When cubic ZrTiMoCu in F-43m is calculated with r2SCAN, the Zr 4d electron count per atom (filled states) is 3.2, the centroid of the occupied Zr 4d PDOS (E_F = 0) is -2.23 eV, the Ti 3d electron count per atom (filled states) is 2.8, the centroid of the occupied Ti 3d PDOS (E_F = 0) is -1.64 eV, the Mo 4d electron count per atom (filled states) is 5.7 and the centroid of the occupied Mo 4d PDOS (E_F = 0) is -1.68 eV.
When orthorhombic HfPSe in Immm is calculated with r2SCAN, the CIELAB lightness L* is 67, the CIELAB a* is -1, the b* is -6 and the CIE 1976 a,b chroma is 6.
We ran r2SCAN on hexagonal Mn3Ni in P6_3/mmc and found that its 450 nm reflectance is 57 %, its 550 nm reflectance is 54 %, its 633 nm reflectance is 56 % and its 650 nm reflectance is 56 %.
We ran r²SCAN+rVV10 on monoclinic C16H20BrN in P2_1 and found that its Br 4p electron count per atom (filled states) is 5.0 and its occupied Br 4p band center relative to the valence band maximum is -2.37 eV.